Q: What does r²SCAN give for a melilite-type Na2LiBe2F7(1 1 0) slab (terminated by BeF over 2 F, from the bulk band edges)?
A: The ionization potential is 8.6 eV.

Q: What does HSE give for a cubic perovskite strontium metasilicate(2 1 0) slab (terminated by a half-occupied layer of SrO over SiO2, from the bulk band edges)?
A: The ionization potential is 5.8 eV.

Task: estimate the HSE result for a double perovskite Sr2GdSbO6(0 0 1) slab (terminated by O over 2 Sr, from the bulk band edges).
Answer: ionization potential 5.3 eV

Task: estimate the r²SCAN result for a sillimanite-type lithium zinc fluorosulfate(1 0 1) slab (terminated by O (out of S2O2) over SF (out of SOF) and O, from the bulk band edges).
Answer: ionization potential 8.7 eV

Q: What does r²SCAN give for an ordered Sr0.8Ca0.2O(3 1 0) slab in I4/m, tetragonal (terminated by Sr4CaO5 over Sr4CaO5, from the bulk band edges)?
A: The ionization potential is 4.0 eV.

Q: What does r²SCAN give for a corundum-type gallium(III) oxide(0001) slab (terminated by Ga over 3 O, from the bulk band edges)?
A: The ionization potential is 7.0 eV.

Q: What does r2SCAN+U give for the (011) surface of NbVF6 in P-1 (ending in F over 2 F, from the bulk band edges)?
A: The ionization potential is 4.8 eV.

Q: What does HSE give for the (100) surface of Ba4In6O13 in Iba2 (ending in half a plane of O over O, from the bulk band edges)?
A: The ionization potential is 6.0 eV.

Task: estimate the HSE result for an In1 K1 Te2(1 1 0) slab in I4/mcm, tetragonal (terminated by a half-occupied layer of K over Te, from the bulk band edges).
Answer: ionization potential 3.8 eV

Q: What does r2SCAN+U give for the (101) surface of Mg4NiO5 in C2/m (ending in Mg4NiO5 over Mg4NiO5, from the bulk band edges)?
A: The ionization potential is 5.0 eV.

Task: estimate the r²SCAN result for the (100) surface of MgZn3F8 in Cm (ending in F over Zn and 2 F, from the bulk band edges).
Answer: ionization potential 8.3 eV

Task: estimate the r²SCAN result for a wurtzite-derived Zn2PN3(0 1 0) slab (terminated by N over Zn2P, from the bulk band edges).
Answer: ionization potential 5.7 eV

Task: estimate the HSE result for an As4 Ge1 Zn2(0 0 1) slab in Pnma, orthorhombic (terminated by 2 As over 2 Zn, from the bulk band edges).
Answer: ionization potential 5.1 eV

Q: What does r²SCAN give for the (110) surface of Sr3Ta2O8 in C2/c (ending in SrO2 over O, from the bulk band edges)?
A: The ionization potential is 4.9 eV.

Task: estimate the HSE result for a tri-α-PbO2-type zinc tantalate(0 0 1) slab (terminated by 2 O over O, from the bulk band edges).
Answer: ionization potential 8.8 eV

Task: estimate the HSE result for a half-Heusler titanium nickel tin(1 0 0) slab in F-43m, cubic (terminated by Ni over TiSn, from the bulk band edges).
Answer: ionization potential 4.3 eV